GaZn₂NiSr in Imm2, #44 was studied in DFT (r2SCAN), where its (ρλ)_max (worst transport axis) equals 20.2 ×10⁻¹⁶ Ω m².
InAg₂Sr₃Ba₃ in P6̄2m, #189 was studied in DFT (r2SCAN), where its (ρλ)_max (worst transport axis) equals 41.7 ×10⁻¹⁶ Ω m² and its spin polarization P of the electric current equals -32 %.
Within r²SCAN+rVV10, TiPdTe₂ in P2₁/c, #14 is found to have a (ρλ)_max (worst transport axis) of 757 ×10⁻¹⁶ Ω m².
Within r²SCAN+rVV10, Y₃SbSe in Pnma, #62 is found to have a (ρλ)_max (worst transport axis) of 80.9 ×10⁻¹⁶ Ω m².
AlPt₆Ba₂P in R3̄m, #166 was studied in DFT (r2SCAN), where its (ρλ)_max (worst transport axis) equals 200 ×10⁻¹⁶ Ω m².
YMg4Zn2 in P42/mnm was studied in DFT (r2SCAN), where its (ρλ)_max (worst transport axis) equals 22.3 ×10⁻¹⁶ Ω m².
GaNiTi in P6̄2m, #189 was studied in DFT (r2SCAN), where its (ρλ)_max (worst transport axis) equals 227 ×10⁻¹⁶ Ω m².
BiIn4Te3 in I4/mmm was studied in r²SCAN+rVV10, where its (ρλ)_max (worst transport axis) equals 17.5 ×10⁻¹⁶ Ω m².
Ca2Pd4Sn3Ge in P-4m2 was studied in DFT (r2SCAN), where its (ρλ)_max (worst transport axis) equals 33.7 ×10⁻¹⁶ Ω m².
Cu₄Pd₅Mg in P4/mmm, #123 was studied in DFT (r2SCAN), where its (ρλ)_max (worst transport axis) equals 16.3 ×10⁻¹⁶ Ω m².
Within DFT (r2SCAN), Ni₃MgP₂ in C2/m, #12 is found to have a (ρλ)_max (worst transport axis) of 28.6 ×10⁻¹⁶ Ω m².
Al₃Cu₂NiZr₂Sc in Amm2, #38 was studied in DFT (r2SCAN), where its (ρλ)_max (worst transport axis) equals 22.9 ×10⁻¹⁶ Ω m².
V₈N in P4₂/mnm, #136 was studied in DFT (r2SCAN), where its (ρλ)_max (worst transport axis) equals 14.0 ×10⁻¹⁶ Ω m².
Within DFT (r2SCAN), AlPd₁₄Mg in P4/mmm, #123 is found to have a (ρλ)_max (worst transport axis) of 11.2 ×10⁻¹⁶ Ω m².
Within DFT (r2SCAN), CoTbC₂ in Amm2, #38 is found to have a (ρλ)_max (worst transport axis) of 34.5 ×10⁻¹⁶ Ω m².
Within DFT (r2SCAN), Ag₃MgSr₂ in Fmmm, #69 is found to have a (ρλ)_max (worst transport axis) of 20.3 ×10⁻¹⁶ Ω m².
Tc₂As₃ in P1̄, #2 was studied in DFT (r2SCAN), where its (ρλ)_max (worst transport axis) equals 117 ×10⁻¹⁶ Ω m².
GaLa₂P in Cmcm, #63 was studied in r²SCAN+rVV10, where its (ρλ)_max (worst transport axis) equals 384 ×10⁻¹⁶ Ω m².
Within DFT (r2SCAN), Ir₄TiY₂P₃ in P4̄m2, #115 is found to have a (ρλ)_max (worst transport axis) of 27.0 ×10⁻¹⁶ Ω m².
Within DFT (r2SCAN), Pt₆Ni₅Cr in Immm, #71 is found to have a (ρλ)_max (worst transport axis) of 7.47 ×10⁻¹⁶ Ω m² and a spin polarization P of the electric current of 1 %.
Pd₆LaCa₅ in Cmmm, #65 was studied in DFT (r2SCAN), where its (ρλ)_max (worst transport axis) equals 27.6 ×10⁻¹⁶ Ω m².
Within DFT (r2SCAN), ZnRhY₂ in Amm2, #38 is found to have a (ρλ)_max (worst transport axis) of 27.7 ×10⁻¹⁶ Ω m².
Within DFT (r2SCAN), Ga₂MnSc in Cmcm, #63 is found to have a (ρλ)_max (worst transport axis) of 22.4 ×10⁻¹⁶ Ω m² and a spin polarization P of the electric current of 2 %.
Within DFT (r2SCAN), GaAg₂Sc in P6₃/mmc, #194 is found to have a (ρλ)_max (worst transport axis) of 18.5 ×10⁻¹⁶ Ω m².
rhodarsenide (Rh₂As) was studied in DFT (r2SCAN), where its (ρλ)_max (worst transport axis) equals 22.2 ×10⁻¹⁶ Ω m².
Within DFT (r2SCAN), Sr2Pd3AuAl4 in P-4m2 is found to have a (ρλ)_max (worst transport axis) of 24.4 ×10⁻¹⁶ Ω m².
Zn₅MoHf₆ in Cmmm, #65 was studied in DFT (r2SCAN), where its (ρλ)_max (worst transport axis) equals 31.8 ×10⁻¹⁶ Ω m².
GaPdSc in Pnma, #62 was studied in DFT (r2SCAN), where its (ρλ)_max (worst transport axis) equals 21.7 ×10⁻¹⁶ Ω m².
Ca5Pt2Ga in I4/mcm was studied in DFT (r2SCAN), where its (ρλ)_max (worst transport axis) equals 59.5 ×10⁻¹⁶ Ω m².
SnZn₂Au₂ in P4/mbm, #127 was studied in DFT (r2SCAN), where its (ρλ)_max (worst transport axis) equals 10.7 ×10⁻¹⁶ Ω m².
Within DFT (r2SCAN), Sn₂AuAgBa in I4̄m2, #119 is found to have a (ρλ)_max (worst transport axis) of 18.3 ×10⁻¹⁶ Ω m².
Ga₂FeLa₂Ge₄ in I4/mmm, #139 was studied in DFT (r2SCAN), where its (ρλ)_max (worst transport axis) equals 24.6 ×10⁻¹⁶ Ω m².